First-principles data

Task: estimate the RPBE//rev-vdW-DF2 result for adsorbed CH3Cl on Ni(111) (remark: the same calculation in rev-vdW-DF2 missed its lab check).
Answer: binding energy to the surface (negative if bound) 0.14 eV and E_form (ref. CH4(g), HCl(g), H2(g)) 1.08 eV

Q: What does RPA@PBEsol//r²SCAN+rVV10 give for EtSH adsorbed on amorphous SiO2 with 4.1 Si-CH3 per nm² (coverage 0.69 × 10¹⁴ cm⁻², molecular state) (remark: not checked against measurements; one small patch, and a learned potential made the glass)?
A: The ΔE_ads (negative means binding) is -0.39 eV.

Task: estimate the RPBE-D3//r²SCAN+rVV10 result for Mo(C6H6)2 adsorption on OH- and H-covered Si(100)-2×1, one OH and one H per dimer, all OH on the same side of the row (coverage 0.85 × 10¹⁴ cm⁻², molecular state) (remark: not checked against measurements; the gap nearly closes, so it's sensitive to the cell and method).
Answer: ΔE_ads (negative means binding) -0.66 eV

Q: What does rev-vdW-DF2//r²SCAN+rVV10 give for CF on β-Si3N4(0001) with surface coverages of 6.0 NH2/nm² and 6.0 NH/nm² (coverage 0.67 × 10¹⁴ cm⁻², molecular state) (remark: not checked against measurements; at best metastable, as a reacted form is lower in r2SCAN+rVV10)?
A: The ΔE_ads (negative means binding) is -1.22 eV.

Task: estimate the rev-vdW-DF2//r²SCAN+rVV10 result for BF3 on the fluorinated (001) surface of monoclinic HfO2 carrying 7.6 bridging F atoms per nm² (coverage 0.95 × 10¹⁴ cm⁻², molecular state) (remark: not checked against measurements; one of several forms of this termination; the surface is metastable, as it has a lower form).
Answer: ΔE_ads (negative means binding) -1.16 eV

Q: What does optB88-vdW//rev-vdW-DF2 give for HCl adsorbed on Ru(0001) with an Cl precoverage of 6.9 nm⁻² (1.02 nm² surface supercell) (remark: the same calculation in rev-vdW-DF2 missed its lab check on clean surfaces; an adsorbed state may be short-lived)?
A: The binding energy to the surface (negative if bound) is -0.22 eV.

Task: estimate the rev-vdW-DF2//r²SCAN+rVV10 result for HfCp2Cl2 adsorbed on bare Cu2O(111) (coverage 0.81 × 10¹⁴ cm⁻², molecular state) (remark: not checked against measurements; partly dissociated, with a bond stretched by over 18%).
Answer: ΔE_ads (negative means binding) -2.36 eV

Q: What does ωB97M-V//r²SCAN+rVV10 give for SiCl4 adsorbed on fluorinated α-Al2O3(0001), with 15.3 bridging F per nm² (coverage 0.73 per nm², intact) (remark: not checked against measurements)?
A: The ΔE_ads (negative means binding) is -0.36 eV.

Task: estimate the rev-vdW-DF2 result for AlHF2 adspecies on the Al termination of RuAl(100) (remark: this method missed its lab check).
Answer: binding energy to the surface (negative if bound) -2.43 eV and formation energy E_f with respect to solid aluminum and gaseous HF and H2 -4.64 eV

Q: What does HSE06-D3//r²SCAN+rVV10 give for Ta(NMe2)5 adsorbed on chlorinated rutile TiO2(110), with 2.6 terminal Cl and 2.6 bridging Cl per nm² (coverage 0.87 × 10¹⁴ cm⁻², molecular state) (remark: not checked against measurements; its spin isn't that in which it was relaxed; the program warned about an electronic state; the gap nearly closes, so it's sensitive to the cell and method; depends on the slab's thickness)?
A: The ΔE_ads (negative means binding) is -1.22 eV.

Q: What does rev-vdW-DF2 give for HNMe2 adsorbed on bare β-Mo2N(001) (coverage 0.69 × 10¹⁴ cm⁻², molecular state) (remark: the same calculation in r2SCAN+rVV10 missed its lab check; the surface is metastable, as it has a lower form)?
A: The ΔE_ads (negative means binding) is -1.45 eV.

Task: estimate the vdW-DF2 result for NMe3 adsorbed on bare Mo(110) (coverage 0.89 × 10¹⁴ cm⁻², molecular state) (remark: the same calculation in r2SCAN+rVV10 missed its lab check).
Answer: ΔE_ads (negative means binding) -0.84 eV

Q: What does rev-vdW-DF2 give for SiH2Cl2 on p(2×1)-O/W(110), 0.5 ML O in threefold hollows (coverage 0.88 × 10¹⁴ cm⁻², molecular state) (remark: not checked against measurements; at best metastable, as a reacted form is lower in r2SCAN+rVV10)?
A: The ΔE_ads (negative means binding) is -0.42 eV.

Task: estimate the HSE06-D3//r²SCAN+rVV10 result for SiCl4/rutile SnO2(110), hydroxylated (terminal OH: 4.7 nm⁻², bridging OH: 4.7 nm⁻²) (coverage 0.78 × 10¹⁴ cm⁻², molecular state) (remark: not checked against measurements; depends on the slab's thickness).
Answer: ΔE_ads (negative means binding) -0.56 eV

Task: estimate the rev-vdW-DF2//r²SCAN+rVV10 result for trisilylamine adsorbed on bare β-Ga2O3(010) (coverage 0.73 per nm², intact) (remark: not checked against measurements; the surface is metastable, as it has a lower form; at best metastable, as a reacted form is lower in r2SCAN+rVV10).
Answer: ΔE_ads (negative means binding) -1.68 eV

Task: estimate the r²SCAN+rVV10//rev-vdW-DF2 result for CO adsorbed on Rh(211) with an O precoverage of 7.5 nm⁻² (1.07 nm² surface supercell) (remark: the same calculation in rev-vdW-DF2 missed its lab check on clean surfaces; the slab's lower magnetic state isn't used).
Answer: binding energy to the surface (negative if bound) -1.86 eV and ΔE_ads relative to the clean surface (positive = weaker adsorption) 0.50 eV